Our DFT code (r2SCAN) predicts that GaP grown in a hydrogen ambient (10^−2 bar, 500 °C, anion share 0.6) with Zn at a doping level of 10^17.2 cm⁻³ and given a post-growth anneal at 500 °C has a log10 of the holes per cm³ of 17.16, an acceptor level of 0.0431 eV and a supersaturation of -0.666 eV. VASP (PBEsol with hybrid band edges) predicts that the 4H polytype of SiC containing 10^18.5 Al dopant atoms/cm³ after growth at 1700 °C with anion share 1 has a log10 of the holes per cm³ of 16.24, a log10 of the compensating charge per cm³ of 14.21 and a supersaturation of -0.797 eV. Our DFT code (r2SCAN) gives WS$_2$ with Nb impurities at 10^20.3 cm⁻³, grown at 700 °C under conditions corresponding to 0.7 on a scale from anion-poor (0) to anion-rich (1) a log10 of the holes per cm³ of 20.30 and a supersaturation of -0.117 eV. VASP (PBEsol with hybrid band edges) predicts that SnSe with Na impurities at 10^20.2 cm⁻³, grown at 700 °C under conditions corresponding to 0.6 on a scale from anion-poor (0) to anion-rich (1) has a log10 of the holes per cm³ of 20.19, a log10 of the solubility per cm³ of 20.31 and a supersaturation of -0.0510 eV. VASP (PBEsol with hybrid band edges) gives BP with Be impurities at 10^18.3 cm⁻³, grown at 1100 °C under conditions corresponding to 0.6 on a scale from anion-poor (0) to anion-rich (1) a log10 of the holes per cm³ of 18.05, an acceptor level of 0.0792 eV, a log10 of the solubility per cm³ of 18.78 and a supersaturation of -0.251 eV. VASP (PBEsol) predicts that Be-doped (10^16.6 cm⁻³) GaP alloyed with 5% AlP and grown at 720 °C with an anion share of 0.9 has a log10 of the holes per cm³ of 16.59, a log10 of the compensating charge per cm³ of 13.86, a log10 of the solubility per cm³ of 19.19 and a supersaturation of -0.836 eV. HSE (33% exact exchange) defect energies in mass action gives CdTe with Li impurities at 10^16.9 cm⁻³, grown at 650 °C under conditions corresponding to 1 on a scale from anion-poor (0) to anion-rich (1) a log10 of the holes per cm³ of 16.92, a log10 of the compensating charge per cm³ of 14.38 and a supersaturation of -0.808 eV. Our DFT code (r2SCAN) gives SnS with Na impurities at 10^20.7 cm⁻³, grown at 250 °C under conditions corresponding to 1 on a scale from anion-poor (0) to anion-rich (1) a log10 of the holes per cm³ of 20.70 and an acceptor level of 0.00141 eV.